Simulation summary

Compound; Symmetry; Case; Theory; Lattice volume change per dissolved copper atom [Å^3]; Change in heat of solution ΔH_sol on going from the elemental reference to saturation [eV]
rhombohedral Ti₉C₈; No. 148; copper dissolved at low concentration; r²SCAN; 8.9; 0.00